We ran ωB97M-V/SMD//B3LYP-D4 with no outer waters on [RuO2(C2O4)(H2O)](aq) (trigonal bipyramidal, triplet, ligand bound by 2 carboxyl O; ligand, in any protonation state: oxalate) and found that its intrinsic atomic orbital charge on Ru is 1.77 e, its intrinsic atomic orbital charge on the oxalate ligand is -1.12 e, its mean intrinsic atomic orbital charge per oxo ligand is -0.45 e, its intrinsic atomic orbital charge on the water ligand is 0.24 e, its intrinsic atomic orbital charge on the most positive H is 0.459 e and its spin population on Ru is 0.85.